Formula  Case  Theory  Remark  Result
initially bare Al(110), then modified (added O: 2.2 per nm²)  recoil ejection of O from the surface, kick along the outward normal to the O atom, which has 3 O-Al bonds to the surface and is outermost, 0.90 nm² cell at 0 K  RPBE on r2SCAN geometries  the same calculation in r2SCAN missed its lab check on differences between elements' cohesive energies  single-point removal energy of neutral O with no geometry optimization 6.83 eV
(0001) surface of ruthenium, initially bare, with 7.9 chlorine atoms added per square nanometer  recoil ejection of RuCl from the surface, kick along the outward normal to the group fragment of 1 Ru and 1 Cl as a whole with ligands that it shared with its neighbours, which has 9 Ru-Ru, 2 Ru-Cl and 2 Cl-Ru bonds to the surface and whose Ru lies 2.09 Å below the highest atom, 0.76 nm² cell at 0 K  r2SCAN+rVV10 on r2SCAN geometries  the same calculation in r2SCAN missed its lab check on differences between elements' cohesive energies  frozen-atom removal energy (to take neutral fragment of 1 Ru and 1 Cl far away with every atom frozen) 8.71 eV
initially bare amorphous HfO2, then modified (added HCl: 0.8 per nm²)  recoil ejection of Cl from the surface, kick along the outward normal to the Cl atom, which has 1 Cl-Hf bond to the surface and is outermost, 1.19 nm² cell at 0 K  HSE06 on r2SCAN geometries  not checked against measurements; a learned potential made the glass  single-point removal energy of neutral Cl with no geometry optimization 5.42 eV
amorphous Si2N2O with 1.7 NH2, 3.4 OH and 3.4 NH per nm²  recoil ejection of H from the surface, kick along the outward normal to the H atom, which has 1 H-O bond to the surface and lies 1.06 Å below the highest atom, 1.18 nm² cell at 0 K  r2SCAN+rVV10 on r2SCAN geometries  not checked against measurements; a learned potential made the glass  single-point removal energy of neutral H with no geometry optimization 5.36 eV
(110) surface of molybdenum, initially bare, with 10.7 hydrogen atoms added per square nanometer  recoil ejection of Mo from the surface, outward normal recoil of Mo (10 Mo-Mo, 3 Mo-H surface bonds, depth 1.06 Å below the top atom), cell area 0.84 nm², 0 K  DFT (r2SCAN)  this method missed its lab check on differences between elements' cohesive energies  single-point removal energy of neutral Mo with no geometry optimization 7.97 eV
hydrogen-terminated silicon (100)-(2×1) with singly capped dimer atoms and 5.1 × 10¹⁴ cm⁻² of bromine in place of hydrogen  recoil ejection of SiBr from the surface, 1.18 nm² cell, 0 K, initial velocity along the outward normal given to the whole SiBr unit, which is anchored by 3 Si-Si bonds and whose Si sits 2.08 Å below the top atom  RPBE on r2SCAN geometries  the same calculation in r2SCAN missed its lab check on differences between elements' cohesive energies  unrelaxed removal energy of neutral SiBr (all atoms fixed) 5.35 eV
bare bixbyite Y2O3(111)  recoil ejection of O from the surface, kicked atom O, the highest in the slab, with 3 O-Y bonds to the surface, launched at 25° to the outward surface normal, azimuth random among open directions, cell area 1.94 nm², 0 K  HSE06 on r2SCAN geometries  not checked against measurements  single-point removal energy of neutral O with no geometry optimization 9.27 eV
surface obtained by adding 22.4 O atoms per nm² to the bare (100) face of TiN  recoil ejection of Ti from the surface, 0.71 nm² slab at 0 K, Ti launched along the outward normal from 2.15 Å below the top atom, 5 bonds to substrate O  PBEsol on r2SCAN geometries  not checked against measurements; the free atom's calculated spin isn't the real one's  single-point removal energy of neutral Ti with no geometry optimization 15.18 eV
chlorinated rutile TiO2(110), with 2.6 terminal Cl and 2.6 bridging Cl per nm²  recoil ejection of O from the surface, 1.15 nm² slab at 0 K, O launched along the outward normal from 1.26 Å below the top atom, 2 bonds to substrate Ti  RPBE on r2SCAN geometries  not checked against measurements  single-point removal energy of neutral O with no geometry optimization 7.29 eV
initially bare α-Al2O3(0001), then modified (O replaced by 2 F: 2.9 per nm²)  recoil ejection of F from the surface, kick along the outward normal to the F atom, which has 2 F-Al bonds to the surface and lies 0.32 Å below the highest atom, 1.37 nm² cell at 0 K  PBEsol on r2SCAN geometries  not checked against measurements  single-point removal energy of neutral F with no geometry optimization 7.87 eV
amorphous InGaZnO₄ with surface OH, after rearrangement  recoil ejection of H from the surface, primary knock-on atom H in the topmost position, 1 H–O bond to the slab, directed along the normal toward vacuum, 1.16 nm² cell, 0 K  r2SCAN+rVV10 on r2SCAN geometries  not checked against measurements; a learned potential made the glass  single-point removal energy of neutral H with no geometry optimization 5.15 eV
monoclinic ZrO₂(1̄11), starting from the bare surface, with 2 Cl put in place of O at 3.0 per nm²  recoil ejection of Zr from the surface, outward normal kick, Zr site with 4 Zr-O and 2 Zr-Cl bonds to the surface, 2.35 Å down from the uppermost atom, 1.33 nm² surface cell at 0 K  DFT (r2SCAN)  not checked against measurements; the free atom's calculated spin isn't the real one's  single-point removal energy of neutral Zr with no geometry optimization 22.32 eV